Crystal; Symmetry; Functional; Remark; Energy of formation [eV/atom]
Ti3WAl2C2; P3m1; DFT (r2SCAN); -; -0.69
CdAlSbS; R3m; N12; doubtful: it includes the strain energy of another functional's geometry; -0.33
CdHg3S2SeTe; Amm2, no. 38; PET-OMat-S (machine-learned potential); -; -0.23
Ba2AlSnAs; P2_1/m, no. 11; MACE-MPA-0 (machine-learned potential); -; -0.72
KRb3Cd2Cl4Br4; Amm2, no. 38; PET-OMAD-S+D3(BJ) (machine-learned potential); -; -1.67
LiCu2TaS4; P-42m, no. 111; SevenNet-0 (machine-learned potential); -; -0.82
LaAgZn2; Pnma; SevenNet-l3i5 (machine-learned potential); -; -0.36
Ti2Mo2N3; I4/mmm, no. 139; DFT (r2SCAN); -; -1.20
Nb14PtSn; Cmmm; r²SCAN-L; doubtful: it includes the strain energy of another functional's geometry; -0.11
Mg4ZnSSe4; P1, no. 1; DFT (LDA); doubtful: it includes the strain energy of another functional's geometry; -1.17
Mo2ReSSe5; Cm, no. 8; r²SCAN+SOC; doubtful: it includes the strain energy of another functional's geometry; -0.57
CsKSc2Te4; C2/m, no. 12; DFT (PBEsol); -; -1.23
Ni3CuAl2; P4/mmm, no. 123; hybrid DFT (HSE06); doubtful: it includes the strain energy of another functional's geometry; -0.47
La3BiIn4O12; Pm, no. 6; MACE-MPA-0 (machine-learned potential); -; -2.39
La4FeNiO8; C2/m; DFT (PBEsol); -; -2.74
YScInN3; P4/nmm; PET-MAD-S 1.6 (machine-learned potential); -; -1.36